Simulation summary

FeCo2Ir2ZnGa2 (Fmm2)
functional: MACE-MPA-0 (machine-learned potential)
mean atomic volume: 13.1 Å^3/atom

InAl3N2P2 (P3m1)
functional: DFT (PBEsol)
mean atomic volume: 16.0 Å^3/atom

TaCu3 (P-6m2)
functional: DFT (PBEsol)
mean atomic volume: 13.4 Å^3/atom

Pt2Al3 (P-3m1)
functional: DFT (PBEsol)
mean atomic volume: 15.9 Å^3/atom

Hf5Ga4 (P63/mcm)
functional: r2SCAN meta-GGA
mean atomic volume: 18.7 Å^3/atom

SmAg2Ge2 (I4/mmm), -1% biaxial strain in the (001) plane
functional: DFT (PBEsol)
mean atomic volume: 19.6 Å^3/atom

Mo11Cr (Cmmm)
functional: DFT (PBEsol)
mean atomic volume: 15.0 Å^3/atom

Ag7Cu (R-3m), -3% (0001) biaxial strain
functional: DFT (PBEsol)
mean atomic volume: 15.5 Å^3/atom